We ran rev-vdW-DF2 on the reaction CH3CHCH2* → CH2CHCH2* + H* on Rh(111) (remark: this method missed its lab check) and found that its forward activation barrier from the adsorbed reactant is 0.35 eV and its saddle-point energy with respect to the gaseous reactant is -0.93 eV.
When the reaction NCCN* → 2 CN* on Ir(111) is calculated with RPBE//rev-vdW-DF2 (remark: not checked against measurements), the reaction energy with each species adsorbed separately is -0.33 eV.
When a metal with a share of the trapped electrons at an O vacancy (charge 0) in amorphous InGaZnO4 (cooled at 270 K/ps) is calculated with LAK ΔSCF on r2SCAN geometries (remark: not checked against measurements; a learned potential made the glass; some sites may ionize in a larger cell; some sites aren't minima in HSE06; some sites include a lasting rearrangement of the glass), the average Ga 2p chemical shift at 20 gallium sites from the mean gallium binding energy in the defect-free film is -0.46 eV, the lowest shift in Ga 2p core-electron binding energy (ΔCEBE) among 20 gallium sites, measured from the gallium mean in the defect-free film is -0.92 eV, the Ga 2p core-level binding energy shift relative to the Ga average in the defect-free film (maximum over 20 sites where the atom is Ga) is 0.07 eV, the site-to-site variation (1σ) in the Ga 2p core-level shift across the 20 sites where the atom in question is Ga is 0.27 eV, the average Ga 2p binding energy shift of the 16 Ga atoms coordinated by 3 O, with respect to the Ga average in the defect-free film is -0.51 eV and the average Ga 2p binding energy shift of the 4 Ga atoms coordinated by 4 O, with respect to the Ga average in the defect-free film is -0.24 eV.
When a free-standing (110)-oriented anatase TiO$_2$ film (I41/amd, 10 cation layers thick) (bare) is calculated with PBEsol on r2SCAN+rVV10 geometries (remark: not checked against measurements), the γ$_{surf}$ (mean of both faces) is 1.19 J/m² and the magnitude of the vacuum-level step across the film is 0.00 eV.
When the 11 non-hydroxyl O atoms (those within 4 Å of the defect) at interstitial H (charge +1; as a hydroxyl; nearest metals Zn at 2.4 Å, Ga at 2.4 Å, Ga at 2.5 Å, Ga at 2.5 Å and Zn at 2.6 Å) in amorphous In-Ga-Zn oxide (In:Ga:Zn = 1:3:6) is calculated with DFT (r2SCAN) (remark: not checked against measurements; a learned potential made the glass; includes a lasting rearrangement of the glass; without the cell's charged background, about 0.2 eV higher per unit of positive charge), the average initial-state O 1s BE shift vs. the same atoms in the defect-free cell is 0.03 eV.
When gaseous RhCl(OH)⁺ (triplet, cation of: chloro(hydroxo)rhodium) is calculated with ωB97M-V//ωB97X-D3(BJ) (remark: the singlet is spin-contaminated, so the true gap may differ much), the singlet energy relative to the triplet (without ZPE) is 0.17 eV.
We ran hybrid DFT (HSE06) on substitutional C on the Si site near the SiO$_2$/4H-SiC(1$\bar{1}$00) interface (2.0 Å into the 4H-SiC from interface 1, at a site bonded to 4 C) (remark: one site in one model; includes a wider rearrangement of the stack; this method missed its lab check) and found that its defect effective U parameter centered on charge state +1 is 1.36 eV.
When a single F atom inserted into amorphous WN (in one cell, at the highest saddle of the easiest endless path, with nearby atoms W 2.05, N 2.26, N 2.30, W 2.40, W 2.45 Å away) is calculated with DFT (r2SCAN) (remark: a learned potential made the glass), the imaginary vibrational frequency of F in the fixed host (lowest of three modes) is 53 cm⁻¹, the second-highest of the three vibrational frequencies of F in the frozen host is 410 1/cm and the highest of the three F vibrational frequencies with host atoms fixed is 476 1/cm.
We ran DFT (r2SCAN) on an In atom (neighbours O at 2.06, 2.10, 2.20 and 2.28 Å; H at 1.80 Å; nearest metal Zn at 2.97 Å; 1.8 Å from the defect) at an O vacancy holding one H (charge +1; as H on metal; the missing O was bonded to 2 In and 2 Zn; nearest metals Zn at 2.0 Å, In at 2.3 Å, Zn at 2.4 Å, In at 2.5 Å and Zn at 2.9 Å) in amorphous InGaZnO_x (In/Ga/Zn molar ratio 5/1/6) (remark: not checked against measurements; a learned potential made the glass; without the cell's charged background, about 0.2 eV higher per unit of positive charge; with the core hole its sign may differ) and found that its initial-state In 1s core-level binding energy shift relative to the In average in the defect-free film is 0.29 eV and its initial-state chemical shift of the In 1s XPS binding energy from the same atom's defect-free value is 0.12 eV.
When the reactant complex of the gas-phase abstraction ScCl3 + CH3 → ScCl2 + CH3Cl (doublet) is calculated with PW6B95-D3(BJ)//ωB97X-D3(BJ) (remark: not checked against measurements), the relative enthalpy at 298 K (vs. separated reactants) is -53.3 kJ/mol.
When a single Cu adatom on Cu(100) with Mg in a quarter of its top layer is calculated with transition-state theory on RPBE with r2SCAN+rVV10's prefactor (remark: not checked against measurements; the adatom is metastable, as it's lower once it enters or rearranges the surface; the added element's arrangement is assumed), the hop frequency per pathway in the easiest direction at 25 °C is 180000 s⁻¹, the hop frequency per pathway in the easiest direction at 100 °C is 6.2e+06 s⁻¹, the hop frequency per pathway in the easiest direction at 250 °C is 3.5e+08 s⁻¹ and the hop frequency per pathway in the easiest direction at 400 °C is 3.3e+09 s⁻¹.
When Al-for-Mo substitution in a freestanding 2H-phase MoTe$_2$ monolayer is calculated with hybrid DFT (HSE06) (remark: such sites, shapes and spins missed their lab check), the Al–Te bond length to the nearest neighbor (q = -2) is 2.72 Å and the net Bader charge of Al in the -2 charge state is 1.99 e.